Computed values

formula & space group & theory & calculated Eg (direct) [eV] \\
\hline
SnRaLiNaTe4 & I-4 & r²SCAN & 1.249 \\